Formula	Case	Method	Remark	Minimum Cd–O interatomic distance in charge state +1 [Å]	Displacement of Cd from the lattice site in charge state +1 [Å]
cubic O3Sc2	point defect Cd_Sc, Wyckoff 8a site, 6-fold coordinated by O, mean neighbour distance 2.12 Å	r²SCAN	this charge state isn't settled	2.20	0.00